Computed values

Zr5InSb2 in I4/mcm | r2SCAN+rVV10 | mean atomic volume 22.1 Å^3/atom